First-principles data

According to r²SCAN+rVV10, GaN (wurtzite), Sc content 33.3% of cation sites ((0001) film, 0% biaxial strain, one Ga32Sc16N48 SQS, single-domain) (remark: not checked against measurements) has a 33 component of the piezoelectric stress tensor e of 1.75 C/m², a 31 component of the piezoelectric stress tensor e of -0.56 C/m², a 15 component of the piezoelectric stress tensor e of -0.26 C/m² and an e31,f piezoelectric coefficient of a substrate-clamped film of -1.50 C/m².
At the DFT-LDA level, polar orthorhombic Hf0.5Zr0.5O2 (space group 29) with cation-site Sr at 6.25% and compensating O vacancies on 3.12% of the O sublattice (film orientation (111), biaxial strain +2%, alloy model: one Hf15Zr15Sr2O62 SQS, domain state: single, tensor axes: 1 = long axis, 3 = P direction from the fluorite reference) (remark: not checked against measurements) shows a 33 component of the piezoelectric stress tensor e of -1.28 C/m², a 31 component of the piezoelectric stress tensor e of -0.37 C/m², a 32 component of the piezoelectric stress tensor e of -1.98 C/m², a 15 component of the piezoelectric stress tensor e of 0.18 C/m² and a 24 component of the piezoelectric stress tensor e of 0.85 C/m².